{"formula": "RbKLa₂Te₄ (010)", "sg": "C2/m", "case": "4.7 Å film", "xc": "PBE", "surface energy [J/m²]": 0.3}
{"formula": "FeCo2NiB2", "sg": "Cm", "xc": "LDA", "remark": "doubtful: it includes the strain energy of another functional's geometry", "formation energy [eV per atom]": -0.3}
{"formula": "YScCo₄B₄", "sg": "P4/mmm", "case": "point defect Zr_Y, 1 in 4", "xc": "PBE", "substitution energy [eV]": 0.1}
{"formula": "ordered Hf₀.₇₅Zr₀.₂₅O₂", "sg": "Amm2", "case": "neutral point defect V_O (site 5 of 6), 24-atom cell, from the pure elements", "xc": "MACE-MPA-0 (machine-learned potential)", "formation energy [eV]": 5.9}
{"formula": "ScGe₂SbSe₅", "sg": "P3m1", "xc": "rev-vdW-DF2", "volume [Å³ per atom]": 24}
{"formula": "CaCdGeP2", "sg": "P63mc", "case": "Ag substituting for Cd, 1 in 6", "xc": "MACE-MPA-0 (machine-learned potential)", "substitution energy [eV]": 0.5}
{"formula": "Ge5SiN8", "sg": "Pm", "case": "neutral Ge vacancy (site 4 of 5), 28-atom cell, from the pure elements", "xc": "PBEsol", "formation energy [eV]": 9.3}
{"formula": "L10 AuAg (110)", "case": "8.2 Å film", "xc": "MACE-MPA-0 (machine-learned potential)", "surface energy [J/m²]": 0.8}
{"formula": "Pb3O4", "sg": "P42/mbc", "case": "neutral Pb vacancy (3-fold site), 28-atom cell, O-rich", "xc": "PBEsol", "formation energy [eV]": 2.1}
{"formula": "ZrSnTe₄", "sg": "P3̄m1", "xc": "rev-vdW-DF2", "density of states within about 0.4 eV of the Fermi level [states/eV per atom]": 0.438}
{"formula": "In₃P₂As", "sg": "P3̄m1", "xc": "LDA", "remark": "doubtful", "density of states within about 0.4 eV of the Fermi level [states/eV per atom]": 0.449}
{"formula": "ordered In₀.₅Ga₀.₅P", "sg": "P3m1", "xc": "HSE06@PBE", "theoretical smallest direct gap [eV]": 1.440, "observed": "In0.5Ga0.5P (alloy, F-43m): band gap = 1.98 eV"}
{"formula": "GeSi9C4", "sg": "Cm", "case": "neutral Si vacancy (site 5 of 9), 42-atom cell", "xc": "LDA", "density of states within about 0.4 eV of the Fermi level [states/eV per atom]": 0.158}
{"formula": "AlScInN₃", "sg": "P3m1", "case": "neutral point defect V_Al, 24-atom cell", "xc": "PBE", "remark": "doubtful: the moment doesn't fit the electron count, so bands are partly filled on this k-mesh", "net spin moment of the cell [μB]": 1.538, "largest spin moment on one atom [μB]": 0.319}
{"formula": "ZnAl (112̄0)", "sg": "R3̄m", "case": "4.3 Å film", "xc": "SevenNet-l3i5 (machine-learned potential)", "surface energy [J/m²]": 0.9}
{"formula": "MgCdSn2O6", "sg": "Cm", "case": "neutral Sn vacancy (site 2 of 2), 30-atom cell, from the pure elements", "xc": "PBE", "formation energy [eV]": 10.4}